DFT-PBE gives Ac₃Sr in Pm3̄m, no. 221 a mean atomic volume of 46.5 Å3/atom.